Simulation summary

| crystal | method | separation between the metal and substrate slabs [Å] |
|---|---|---|
| LiTaO₃ (112̄0) (lithium niobate structure)/Nb (110) interface | r2SCAN+rVV10 | 1.19 |
| LaScO₃ (001) (orthorhombic perovskite structure)/In (101) interface | r2SCAN+rVV10 | 2.46 |
| YAlO₃ (100) (orthorhombic perovskite structure)/Cr (110) interface | r2SCAN+rVV10 | 1.62 |
| Nb₂O₅ (100) (B-type pentoxide structure)/Fe (110) interface | r2SCAN+rVV10 | 1.59 |
| Ta(110) on Al2O3(01−12) (corundum structure) | r2SCAN+rVV10 | 2.05 |
| YAlO₃ (100) (orthorhombic perovskite structure)/TiAl (101) interface | r2SCAN+rVV10 | 1.71 |
| In₂O₃ (0001) (corundum structure)/Mo (110) interface | r2SCAN+rVV10 | 1.96 |
| SnO2-terminated BaSnO₃ (001) (cubic perovskite structure)/Ir (001) interface | r2SCAN+rVV10 | 2.08 |
| Cr(110) on ZrO2(100) (polar orthorhombic hafnia structure) | r2SCAN+rVV10 | 1.53 |
| Nb(110) on Zr-ended CaZrO3(010) (orthorhombic perovskite structure) | r2SCAN+rVV10 | 2.10 |
| Al₂O₃ (100) (β-gallia structure)/Rh (001) interface | r2SCAN+rVV10 | 2.30 |
| Pb-terminated PbTiO₃ (100) (tetragonal perovskite structure)/Pt (001) interface | r2SCAN+rVV10 | 2.21 |